Calculations on ScCo4Sb2 in P4_2/mnm with HSE yield an electronic DOS in a window of about ±0.4 eV centered on the Fermi energy of 0.286 states/eV per atom, an electron spin polarization in an energy window around EF of -44.62 % and a largest on-site spin moment of 1.871 Bohr magnetons.

With MVS, we obtain for Sc incorporated on the Hf sublattice in Hf2V3Rh in R-3m (on 1 of 8 sublattice sites) (remark: doubtful: the average over energy may be far from the value at the Fermi level itself, and can even change the other way) an electronic DOS in a window of about ±0.4 eV centered on the Fermi energy of 0.840 states/eV per atom.